| Compound | Space group | Case | Method | Remark | Result |
|---|---|---|---|---|---|
| gas-phase dissociative attachment (e + B(NH<sub>3</sub>) → NH<sub>3</sub> + B⁻) | - | - | CCSD(T)//ωB97X-D3(BJ) | not checked against measurements; the neutral has a lower form | thermochemical threshold at 0 K 0.23 eV |
| bare W(110) | - | full inhibitor layer of isopropanol (bound by iPrOH → C3H7O* + ½ H2), 1.48 nm² cell, 4.0 molecules per nm² | RPBE//r2SCAN+rVV10 | r2SCAN+rVV10 missed its lab check on layers' densities and losses | mean per-molecule reaction energy (ΔE) -0.33 eV; ΔE<sub>r</sub> of re-attaching the weakest-held molecule 0.52 eV |
| α-Al<sub>2</sub>O<sub>3</sub> | - | O-site C, charge 0, spin 1, about C2 symmetry, nucleus: Al with 5 O at 1.83 to 2.06 Å and 1 C at 2.09 Å, 2.09 Å from the atom with the most spin, mean of 2 alike | HSE06 | the isotropic part lacks core polarization | ²⁷Al isotropic hyperfine coupling constant 37.8 MHz; b(²⁷Al) = (A<sub>∥</sub> − A<sub>iso</sub>)/2 6.39 MHz |
| HfZrO4 | Pc | N on O's site next to W on Hf's site, polar orthorhombic phase, Hf and Zr in alternate (001) planes, charge +1, at a 3-fold site of O, C1 symmetry, local vibrational mode: the only one, mainly a stretch of W-N | RPBE at r2SCAN's lattice | its lab check passed, but had no case like this | harmonic wavenumber 967 1/cm |
| a-HfO<sub>2</sub>/a-SiO<sub>2</sub> stack | - | Si atom (bonded to 3 O at 1.69 to 1.78 Å; 1.5 Å from the defect's centre; 2.1 Å into the amorphous SiO2 from the interface) at an O vacancy (charge -1; spin moment 1 μB; 3.1 Å into the amorphous SiO2 from the interface) in a stack | PBEsol ΔSCF on HSE06 geometries | atoms' shifts narrowly missed their lab check; one small model of the interface; the mean of any spin-split line; the frozen core made Si's shifts 12% too large in test molecules; not converged with the cell's size | ΔE<sub>B</sub>(Si 2p) referenced to the average line position inside the a-SiO<sub>2</sub> layer without the defect -1.96 eV |
| SiBrI adsorbed on Si/Ti-terminated C54-TiSi2(131) (axes a < b < c) | - | - | rev-vdW-DF2 | this method missed its lab check; a bond is so stretched that an adsorbate may be little more than its pieces; some starts fell apart, so it may be short-lived | energy of formation from HBr(g), SiH<sub>4</sub>(g), HI(g) and H<sub>2</sub>(g) -3.96 eV |
| gas-phase dissociative ionization e⁻ + ZnMe2(OMe2) → ZnMe2 + Me2O⁺ + 2 e⁻ | - | - | B2GP-PLYP-D3(BJ)//ωB97X-D3(BJ) | not checked against measurements | thermochemical threshold at 0 K 10.07 eV |
| the reaction RhCp(CO)2(g) + 5 HCOOH(g) → Rh(s) + 12 CO(g) + 15/2 H2(g) | - | - | r2SCAN+rVV10//rev-vdW-DF2 | this method missed its lab check, putting depositions too far uphill | electronic contribution to the reaction energy 14.14 eV; ΔG at 200 °C with each gas at 1 bar 3.11 eV; ΔG at 300 °C with each gas at 1 bar 1.25 eV; ΔG at 400 °C with each gas at 1 bar -0.62 eV |
| heavily doped Ge (Fd-3m) with B substituting for 1.85% of the host atoms (8.1×10²⁰ cm⁻³) | - | regularly spaced neutral dopants, constrained to the pristine r2SCAN cell, no SO coupling, CBM assigned to the L point | LAK on r2SCAN geometries | not checked against measurements | number of free holes per dopant atom 1 |
| reaction of H<sub>3</sub>PO<sub>4</sub> with Y(OH)<sub>2</sub>(H<sub>2</sub>O)–OY(OH)<sub>2</sub>(H<sub>2</sub>O) (model compound for Y<sub>2</sub>O<sub>3</sub>) that cleaves the Y–O linkage in aqueous solution | - | plus 3 explicit H2O, etchant conc. 1 M, route beginning with attachment of the incoming group to the metal | ωB97M-V/C-PCM//B3LYP-D4 | this method missed its lab check; includes the metal's uptake of water; the metal may hold too few waters; forms with a further bridge, which can be much lower, were left out | Gibbs energy of the fourth intermediate relative to the separated reactants (with the bond whole and a new group other than water on the metal, 25 °C) -171.7 kJ/mol; relative Gibbs energy of transition state 5 (Y–O scission, 25 °C, separated reactants = 0) -100.7 kJ mol⁻¹; Gibbs free energy of the product complex relative to the separated reactants at 25 °C -101.4 kJ mol⁻¹ |
| H* on Ru(0001) with 3.9 pre-adsorbed CO* per nm² | - | periodic surface cell of 1.02 square nanometres | RPBE//rev-vdW-DF2 | the same calculation in rev-vdW-DF2 missed its lab check on clean surfaces | formation energy E<sub>f</sub> with respect to gaseous H<sub>2</sub> -0.40 eV; change in E<sub>ads</sub> with respect to the pristine surface (positive = less strongly bound) 0.07 eV |
| aqueous [MnF3(OH)(H2O)2]²⁻ | - | octahedral, sextet | ωB97M-V/SMD//B3LYP-D4 with 12 explicit outer waters | - | total intrinsic atomic orbital (IAO) charge on the outer waters -0.68 e |
| wurtzite GaN | P63mc | Fe on Ga's site next to a vacancy of Ga, charge -3, spin 5/2, about C1 symmetry, nucleus: Ga with 4 N at 1.93 to 1.96 Å, 3.18 Å from the atom with the most spin | HSE06 | the isotropic part lacks core polarization | gallium-69 contact hyperfine constant 5.74 MHz; anisotropic part (A∥ − a<sub>iso</sub>)/2 of the ⁶⁹Ga hyperfine interaction 0.85 MHz |
| Si | - | substitutional Nb dopant, net charge: -1, unpaired electrons: 2, free-carrier scattering omitted | PBEsol (partly with r2SCAN force constants) + T-matrix and Boltzmann transport | the same calculation in r2SCAN missed its lab check on dopants that give free carriers; leaves out scattering by the defect's spin or reorientation; from a small supercell, whose images affect the defect strongly | defect concentration for a 10% reduction in lattice thermal conductivity at 300 K 2.7e+18 per cm³; defect concentration for a 50% reduction in lattice thermal conductivity at 300 K 6.1e+19 per cm³ |
| CH<sub>3</sub>CH<sub>2</sub>O adsorbed on the Cu (111) facet | - | - | rev-vdW-DF2 | this method missed its lab check | E<sub>form</sub> (ref. CH<sub>4</sub>(g), H<sub>2</sub>O(g), H<sub>2</sub>(g)) 1.29 eV |
| intermetallic Mo<sub>3</sub>Al | Pm-3n | free-standing [100] NW (diameter 0.48 nm), 6-atom Al<sub>2</sub>Mo<sub>4</sub> repeat unit, axial transport at 300 K | PBEsol + non-self-consistent spin-orbit coupling on rescaled r2SCAN geometries | not checked against measurements | ballistic conductance 3.97 G₀; ballistic conductance per unit cross-sectional area 1.70 ×10¹⁵ S/m²; Sharvin conductance per unit area relative to the bulk value 3.06; bulk-normalized conductivity (CRTA, same τ as bulk) 4.70 |
| gas-phase DI channel e⁻ + HfH<sub>2</sub>F → 2e⁻ + HfHF⁺ + H | - | - | r2SCAN-D4//ωB97X-D3(BJ) | not checked against measurements; a structure keeps a stray imaginary mode | thermochemical threshold at 0 K 10.36 eV |
| beta-Ga<sub>2</sub>O<sub>3</sub> | C2/m | O self-interstitial, global-minimum configuration found for each charge state | DD-r2SCAN | not checked against measurements | donor level (+/0) above E<sub>v</sub> 2.10 eV; ∂(ε(+1/0) − E<sub>VBM</sub>)/∂P -5 meV/GPa; pressure dependence of the (+1/0) level depth below E<sub>C</sub>, d(E<sub>C</sub> − E<sub>T</sub>)/dP 49 meV/GPa |
| aqueous cleavage of the Si-O bond of Si(CH=CH2)(OH)2-OSiH3 (a cluster model of a low-k film or a silane's monolayer) by H3PO4 | - | 3 additional explicit water molecules, 1 M etchant, associative pathway, not the lowest path found | LC-ωPBE-D3(BJ)/SMD//B3LYP-D4 | this method missed its lab check | ΔG‡(25 °C, largest rise from reactants or any earlier minimum) 85.9 kJ mol⁻¹ |
| the aqueous cleavage of the Si-O bond of Si(CH2Cl)(OH)2-OSiH3 (a cluster model of a low-k film or a silane's monolayer) by HF2⁻ | - | 3 further explicit waters, etchant at 1 mol/L, associative path | r2SCAN-D4/SMD//B3LYP-D4 | this method missed its lab check | complexation free energy at 25 °C (reactant complex minus separated reactants) 5.5 kJ mol⁻¹; first transition-state free energy with respect to infinitely separated reactants (silicon–fluorine bond formation and hydrogen transfer, 25 °C) 41.8 kJ mol⁻¹; ΔG<sub>IM</sub> relative to the sum of the isolated reactants (adduct intermediate, T = 25 °C) 27.0 kJ mol⁻¹; Gibbs free energy of TS2 (Si–O bond cleavage with H transfer) relative to the separated reactants at 25 °C 49.1 kJ mol⁻¹; Gibbs free energy of the product complex relative to the separated reactants at 25 °C 6.9 kJ mol⁻¹ |
| hydrogen interstitial defect in a-In-Ga-O, In/Ga = 1/2 | - | number of atoms: 180, sample index: 3 | HSE06 + transition-state theory with r2SCAN prefactors | a learned potential made the glass; the activation energy is too high, to judge by measurements | activation energy E<sub>a</sub> for diffusion of the defect with charge +1 between 100 and 400 °C 1.16 eV; log10 of the diffusion pre-exponential factor D<sub>0</sub> in cm²/s, charge state +1, 100 to 400 °C -1.1 |
| aqueous H<sub>2</sub>O + SiF<sub>3</sub>(OS(O)<sub>2</sub>(OH)) reaction that gives H<sub>2</sub>SO<sub>4</sub> + SiF<sub>3</sub>(OH) | - | 1 M undissociated species in pure water, implicit solvent only | DLPNO-CCSD(T)/CBS//B3LYP-D4 plus ωB97M-V/SMD solvation | checked against only a few measurements | G(products) − G(reactants) at 25 °C -48.2 kJ mol⁻¹ |
| oxygen interstitial defect in a-In-Zn-O, In/Zn = 5/1 | - | at a site where it rests at charge 0 as a peroxide ion, with O bonded to In at 2.11 Å, In at 2.27 Å, and O bonded to Zn at 2.15 Å, In at 2.23 Å, In at 2.23 Å, Fermi level at the conduction band minimum, against ½O2 | DD-PBE0 | a learned potential made the glass; not checked against measurements, and a related check on crystals missed; one site in one model | ΔE<sub>f</sub> (charge 0) 0.45 eV; ΔE<sub>f</sub> (charge -2) -0.71 eV |
| gas-phase ion-pair formation e⁻ + W(NMe2) → W⁺ + NMe2⁻ + e⁻ | - | - | CCSD(T)//ωB97X-D3(BJ) | not checked against measurements | thermochemical threshold at 0 K 10.70 eV |
| zinc-blende GeSi | F-43m | Gd on Si's site, with the pure elements as reservoirs | HSE06 | the guest's 4f shell is frozen; not checked against measurements | defect formation enthalpy with the Fermi energy at midgap 1.88 eV; defect charge state q (E<sub>F</sub> at midgap) -1 e; formation energy in the -1 charge state with the Fermi level at the valence band maximum 2.43 eV |
| interstitial N in a TiN(111)/m-HfO<sub>2</sub>(001)/TiN(111) stack | - | 1.4 Å from the terminating plane of the electrode at interface 1, density per area 6.3×10¹³ cm⁻² | r²SCAN | one site in one model | Bader electron transfer from the defect to the electrode -0.76; nearest-neighbor distance of the N atom, to Ti 2.11 Å; atoms-in-molecules (AIM) net charge on the nitrogen atom -1.85 e |
| reduced-density amorphous InGaZnO<sub>4</sub> (ρ = 5.24 g cm⁻³) | - | Zn atom (bonded to 3 O at 1.84 to 1.90 Å), pristine, quenched model 4 | HSE06 on r2SCAN geometries | such values missed their lab check; a learned potential made the glass | ⁶⁷Zn NQCC (C_Q) 55.7 MHz |
| Ni(CO)<sub>4</sub> on Al/Ni-terminated NiAl(110) with 3.2 preadsorbed CH<sub>3</sub> per nm² | - | periodic surface cell of 0.94 square nanometres | rev-vdW-DF2 | it may split as it lands | Bader charge on the adsorbate (net) -0.97 e; work function change upon adsorption, ΔΦ 0.39 eV; top harmonic vibrational frequency of the adsorbed species 2022 1/cm |
| Hf at an W site in a-W<sub>2</sub>N | - | average over sites | r²SCAN | a learned potential made the glass | Bader charge of Hf 1.40 e; V<sub>B</sub>(Hf) 12.9 Å^3; atomic magnetic moment of Hf 0.0 Bohr magnetons; distance between Hf and the closest atom 2.39 Å |
| two-atom system of uncharged Rh and Os in free space | - | best candidate found for the electronic ground state | scalar-relativistic r2SCAN | - | energy of the next electron configuration found above the lowest at 1.8 Å separation 0.01 eV; energy of the next electron configuration found above the lowest at 2 Å separation 0.23 eV; energy of the next electron configuration found above the lowest at 2.2 Å separation 0.36 eV |
| a free-standing (001) film of 6 cation layers cut from polar orthorhombic (Pca21) ZrO2 | - | polar axis c, with 1 × (O replaced by N on the positive face and H⁺ added on the negative face) per 27 Å² cell | PBEsol on r2SCAN+rVV10 geometries | not checked against measurements; rough, as the bare film leaves this phase | energy of reaction of NH<sub>3</sub> with the clean slab to give surface charges and H<sub>2</sub>O, per charge pair (negative if downhill) 1.830 eV |
| a shorted capacitor of wurtzite Al0.67Sc0.33N (0001) between Ti-ended TiN(111) electrodes | - | 8 cation planes thick, ordered alloy with zigzag chains of the rarer cation, rock-salt TiN strained to fit the film, abrupt single-domain model, with 1 N added for each outermost cation at its top interface, polarized away from the top interface, at the interface that the polarization points away from | r2SCAN+rVV10 | not checked against measurements; the electrode is strained by up to 5.6%; an electrode reconstructed | interplanar distance from the film's interfacial cation layer to the nearest electrode plane 3.51 Å; corrugation of the electrode plane nearest the film 2.37 Å; areal charge density σ of the nearer electrode half from Bader analysis 19.68 e/nm²; average Bader charge of the film's outermost N atoms -1.80 e; z(outermost N) − z(outermost cations) in the film (z pointing outward) 3.19 Å |